Computed values

The reaction MoOF4 → MoOF3* + F* (opening one of the surface's Si-O bonds) on methylated a-SiO2 slab modeling SiOCH, bearing 2.8 Si-CH3 groups and 1.4 OH groups per nm² (1.45 nm² cell) was studied in HSE06-D3(BJ)//r²SCAN+rVV10 (remark: r2SCAN+rVV10 missed its lab check on barriers; a higher saddle may lie on the way; one patch of a glass that a learned potential made; the slab may have a lower form), where its barrier height measured from the adsorbed state equals 1.09 eV and its ETS − E(separated reactants) equals 0.22 eV.

An O atom (neighbours Ga at 1.85 Å (which has 4 O), Zn at 2.01 Å (4 O), Ga at 2.09 Å (5 O), Zn at 2.21 Å (5 O); 3.75 Å from the defect) at an O vacancy (charge 0; the missing O was bonded to 2 In and 1 Zn; nearest metals In at 1.8 Å, In at 1.8 Å, Zn at 2.9 Å, Zn at 3.4 Å and Ga at 3.6 Å) in InGaZnO4 with an amorphous structure was studied in HSE06 ΔSCF on r²SCAN geometries (remark: not checked against measurements; a learned potential made the glass), where its O 1s binding energy relative to the average for oxygen in the defect-free film equals 0.09 eV.

cyclic CH2CH2CH2CHCH2CH2CHCH adsorbed on the Ir(211) surface was studied in RPBE//rev-vdW-DF2 (remark: the same calculation in rev-vdW-DF2 missed its lab check), where its formation energy referenced to gas-phase CH4 and H2 equals 7.85 eV.

Hf(OMe)4 adsorbed on Si(100)-(2×1), with one Cl on each dimer atom (coverage 0.85 per nm², intact) was studied in r²SCAN+rVV10 (remark: not checked against measurements; counts from the monomer, though the vapour can be largely dimers; at best metastable, as a reacted form is lower in r2SCAN+rVV10), where its energy of adsorption, negative when adsorption is favorable equals -0.48 eV.

Within LC-ωPBE-D3(BJ)/SMD//B3LYP-D4 with no outer waters and a literature proton hydration energy, the aqueous half-reaction [Ru(OH)(H2O)5]²⁺ + e⁻ ⇌ [Ru(OH)(H2O)5]⁺ (remark: the same calculation in ωB97M-V/SMD missed its lab check; the method's mean absolute error on like measurements is 0.44 V) is found to have a standard half-cell reduction potential versus SHE of -0.12 V.

Within r²SCAN+rVV10, one Mg atom on free-standing pristine hexagonal bilayer SiO2 (at the transition state for passing through) is found to have an E_def(sheet) of 0.17 eV.

Within BEEF-vdW on rev-vdW-DF2 geometries, an ordered monolayer of the phosphonic acid C12H27O3P (R-PO(OH)2 → RPO3* + H2, R = dodecyl) on clean tantalum (110) surface (4.35 molecules per nm², 1 per cell) (remark: not checked against measurements) is found to have an energy change per molecule on reaction of the gas with the uncoated surface (negative if energy is released) of -4.38 eV and a surface work function prior to functionalisation of 5.01 eV.

anion dissociation (BHCl2⁻ → BCl2⁻ + H, gas phase) was studied in ωB97M-V//ωB97X-D3(BJ) (remark: not checked against measurements), where its dissociation energy at 0 K equals 3.24 eV.

One Ne atom in amorphous-phase Al2O3 (at one cell's lowest site, centred 2.49 Å from the nearest atom of the undisturbed glass, closest contact Ne to Al 2.62 Å) was studied in rev-vdW-DF2 on r²SCAN+rVV10 geometries (remark: not checked against measurements; a learned potential made the glass), where its gas insertion energy E_ins (w.r.t. the free gas, negative for binding) equals 0.26 eV.

Within r²SCAN + Landauer transport, the bcc W(110)/TaN(111)/bcc W(110) junction with 7 atomic layers of Ta-terminated rock-salt TaN (listed from the bottom up, matched at 6:5:6 surface cells, strained by up to 1.3%, each crystal's close-packed rows turned from the last one's by 19° then 19°) (remark: this method missed its lab check on sharp joins of pure metals; an idealized interface) is found to have a specific resistance of 2.93 fΩ m², a mean electron reflection probability of 70.7 % and a G/A (Landauer) of 0.2412 ×10¹⁵ S/m².

the reaction Ti(CH3)* → Ti* + CH3* on Si-terminated C54-TiSi2(111) was studied in rev-vdW-DF2, where its titanium-carbon distance in the activated complex (bond being broken) equals 2.19 Å, its imaginary frequency of the transition state (magnitude, rigid slab) equals 34 cm-1, its transition-state net Bader charge of the adsorbate equals 0.63 e and its zero-point vibrational energy correction to the forward reaction barrier equals 0.02 eV.

aqueous Si(OCH3)2(CH2OC(O)(C(CH3)(=CH2)))-OCH3 (before any attack on the bond shown by the dash) was studied in ωB97M-V/SMD//B3LYP-D4, where its Si-O Wiberg bond order (bond to the leaving group) equals 0.76, its IAO partial charge of the central Si equals 1.80 e, its IAO charge on the leaving O equals -0.76 e, its HOMO energy equals -9.866 eV and its LUMO eigenvalue (state may have diffuse character) equals 0.704 eV.

Within r2SCAN meta-GGA, As replacing O in monoclinic HfO2 (charge +1, on the O site with 3 Hf at 2.04 to 2.14 Å) (remark: such values missed their lab check) is found to have an O 1s XPS binding energy shift from the pristine host (initial-state approximation, one atom 2.3 Å away from the defect center) of 1.32 eV, an initial-state O 1s core-level binding-energy shift relative to the perfect crystal (single atom 2.7 Å from the defect center, lower value of the 2 inequivalent sites at that distance) of 0.08 eV, an initial-state chemical shift of the oxygen 1s binding energy, referenced to the perfect lattice, for the atom with the higher value of 2 distinct kinds lying 2.7 Å from the centre of the defect of 0.42 eV, an O 1s core-electron binding energy shift ΔCEBE referenced to defect-free bulk (initial-state model, mean of 2 atoms at a distance of 2.8 Å from the defect centre) of 0.35 eV, an O 1s core-electron binding energy shift ΔCEBE referenced to defect-free bulk (initial-state model, mean of 2 atoms at a distance of 2.9 Å from the defect centre) of 0.27 eV and an O 1s XPS binding energy shift from the pristine host (initial-state approximation, one atom 3.1 Å away from the defect center) of 0.07 eV.

polar orthorhombic (Pca21) HfO2 with Ti on 25% of the cation sites (stress-free, one quasi-random Hf24Ti8O64 cell, single domain, axis 1 the long one and 3 along the polarization as counted from fluorite) was studied in GGA-PBEsol (remark: not checked against measurements), where its elastic modulus C44 equals 80 GPa, its elastic modulus C55 equals 69 GPa and its elastic modulus C66 equals 116 GPa.

Within DD-PBE0, the N_O defect in a-In-Ga-O (In/Ga = 1/1) (at an O site originally bonded to Ga at 1.82 Å, In at 2.03 Å, Ga at 2.11 Å, Fermi level at the conduction band minimum, against ½N2 and ½O2) (remark: a learned potential made the glass; not checked against measurements, and a related check on crystals missed; one site in one model; includes a lasting rearrangement of the glass) is found to have a formation energy in charge state -1 of 3.23 eV.

Within r²SCAN+rVV10, a free-standing (100) film of 6 cation layers cut from polar orthorhombic (Pca21) ZrO2 (polar axis c, at -1.5% biaxial strain, bare) (remark: the same calculation in HSE06 missed its lab check; the k-mesh can miss a band edge) is found to have an IE from the bulk valence band edge (two-face mean) of 7.89 eV.

the gas-phase dissociative ionization e⁻ + CoMe(CO)3 → Co(CO)3 + CH3⁺ + 2 e⁻ was studied in ωB97M-V//ωB97X-D3(BJ) (remark: not checked against measurements; the double hybrid and the other functionals disagree; a ground state's spin is unsure), where its thermochemical threshold at 0 K equals 11.34 eV.

Within harmonic transition-state theory on RPBE//rev-vdW-DF2, the reaction CH3OH* → CH3* + OH* on Si-terminated hexagonal MoSi2(10-11) (remark: a structure isn't fully relaxed) is found to have a 200 °C forward rate constant, log10(k/s⁻¹) of 4.9, a 300 °C forward rate constant, log10(k/s⁻¹) of 6.6, a 400 °C forward rate constant, log10(k/s⁻¹) of 7.7, a log10 of the reverse rate constant in s⁻¹ at 300 °C, per site at unit coverages of -8.0 and a log10 of the reaction probability per gas-surface collision at 300 °C of -10.0.

Within ωB97M-V//ωB97X-D3(BJ), ion-pair dissociation of gaseous AsF into As⁺ and F⁻ by electron impact (remark: not checked against measurements; an atom's spin-orbit lowering may be too small) is found to have a thermochemical threshold at 0 K of 10.51 eV.

An F atom (bonded to Al of the surface; one of 2 alike) of reacted SF6 (split into F3S (on Ni) and 3 × F (on Al)) on bare NiAl(110) (coverage 1.08 per nm²) was studied in RPBE ΔSCF on r²SCAN+rVV10 geometries (remark: not checked against measurements; other products may be lower), where its F 1s binding energy shift relative to F bonded to S in gas-phase SF6 (work function of the adsorbate-free surface added) equals -6.52 eV.

I_S point defect in suspended monolayer 2H-MoS2 was studied in rev-vdW-DF2 (remark: not checked against measurements), where its neutral-defect formation energy with μ_I from solid I and μ_S from α-S equals 2.36 eV.

An O atom (neighbours Ga at 1.86 Å (which has 3 O), Ga at 1.87 Å (4 O), Ga at 1.88 Å (4 O); 3.07 Å from the defect) at an O vacancy (charge +1; the missing O was bonded to 2 Ga and 1 Zn; nearest metals Ga at 1.6 Å, Zn at 1.9 Å, Ga at 2.5 Å, Ga at 3.0 Å and In at 3.5 Å) in a-InGaZnO (In:Ga:Zn = 1:3:2) was studied in r2SCAN meta-GGA (remark: a learned potential made the glass; it may ionize in a larger cell; this form is never the stable one in HSE06), where its integrated s spin density within the atom's PAW sphere equals 0.008 electrons and its p component of the local spin magnetization in the PAW sphere equals 0.037 electrons.

The etch step (*Ge)GeF3 + HF(g) → *GeH + GeF4(g) (HF breaking the last Ge-Ge back bond; once the site has reacted with 2 F2) on fluorine-passivated Ge(100)-2×1 surface with one fluorine atom on each dimer atom (1.28 nm² cell) was studied in r²SCAN+rVV10 (remark: not checked against measurements; may include the relief of strain in an etched pit), where its reaction energy from separated reactants to separated products equals 0.46 eV.

Within scalar-relativistic PBE0, an isolated neutral Sc–In atom pair (lowest electronic state found, relative to the separate atoms) (remark: not checked against measurements) is found to have an interatomic potential at 0.3 Å of 6926.8 eV, an interatomic potential at 0.35 Å of 4665.4 eV, an interatomic potential at 0.4 Å of 3271.4 eV, an interatomic potential at 0.45 Å of 2367.9 eV, an interatomic potential at 0.5 Å of 1763.6 eV and an interatomic potential at 0.6 Å of 1013.6 eV.